First-principles data

monoclinic V2MoRuN2 (C2, monoclinic) was studied in vdW-DF-C09, where its N(E) within ~0.4 eV of E_F equals 0.660 states/eV per atom. Within DFT-LDA, orthorhombic ordered Sn0.4Si0.6 (Imm2, orthorhombic) is found to have a N(E) within ~0.4 eV of E_F of 0.109 states/eV per atom. Within MS1, tetragonal CrPt2Ni (P4/mmm, tetragonal) is found to have a N(E) within ~0.4 eV of E_F of 0.808 states/eV per atom, a DOS spin polarization near E_F of 25.16 % and a highest spin moment of any atom of 2.918 μB. monoclinic Nb5Ga (P2/m, monoclinic) was studied in HSE06 hybrid DFT, where its N(E) within ~0.4 eV of E_F equals 0.714 states/eV per atom. Within r2SCAN meta-GGA, Sn3WSSe7 (Pm) is found to have a N(E) within ~0.4 eV of E_F of 0.259 states/eV per atom. Within SOGGA11, orthorhombic Fe2InPb (Imm2, orthorhombic) is found to have a N(E) within ~0.4 eV of E_F of 0.785 states/eV per atom, a DOS spin polarization near E_F of -32.48 %, a highest spin moment of any atom of 2.090 μB and a mixing energy relative to FeIn and FePb in the P6/mmm structure of -39.21 meV/atom. Within SCAN+rVV10, orthorhombic Cs4CuAu2Ag (Pmm2, orthorhombic) is found to have a N(E) within ~0.4 eV of E_F of 0.229 states/eV per atom. orthorhombic Cu3MoN4 (Pmn21, orthorhombic) was studied in r2SCAN meta-GGA, where its N(E) within ~0.4 eV of E_F equals 0.713 states/eV per atom. Within DFT (PBEsol), orthorhombic WGe3O8 (Immm, orthorhombic) is found to have a N(E) within ~0.4 eV of E_F of 0.194 states/eV per atom, an isotropic shear modulus μ (Hill approximation) of 125.2 GPa, a modulus of elasticity (Hill average) of 310.2 GPa, a frequency of the highest optical mode at Γ in the computed cell of 775.6 1/cm, a Poisson's ratio ν_H in the Hill approximation of 0.239 and an isotropic aggregate V_P of 7.102 km s⁻¹. triclinic NbW4Mo (P-1, triclinic) was studied in BEEF-vdW, where its N(E) within ~0.4 eV of E_F equals 0.435 states/eV per atom. Within HSE06 hybrid DFT, triclinic Mg3Hf4Zr2 (P-1, triclinic) is found to have a N(E) within ~0.4 eV of E_F of 0.456 states/eV per atom, a frequency of the highest optical mode at Γ in the computed cell of 245.9 1/cm and a mixing energy relative to MgZr2 and MgHf2 in the R-3m structure of 0.334 meV/atom. Ta5Ti3C4 (Cm) was studied in r²SCAN+SOC, where its N(E) within ~0.4 eV of E_F equals 0.579 states/eV per atom.